Within DFT-r2SCAN, YPt2Pb in P6_3/mmc is found to have a formation energy of -0.9 eV per atom.

MnIrCoGe in F-43m was studied in DFT-HSE06, where its lowest optical phonon at the zone centre (negative if imaginary) equals 173.6 cm⁻¹.

Pt2IrNiSi4 in Pm was studied in LAK (remark: doubtful: it includes the strain energy of another functional's geometry), where its formation energy equals -0.6 eV per atom.

Within DFT-r2SCAN, LaKSeTe in R3m is found to have an electron effective mass of 0.63 electron masses.